Calculated properties

anatase TiO2 / DFT-PBE / effective mass of electrons: 0.60 mₑ [experimental value: electron mass = 1 m_e (anatase, approximate)]
vacancy-ordered double perovskite Rb2TeCl6 / GLLB-SC / effective mass of electrons: 0.79 mₑ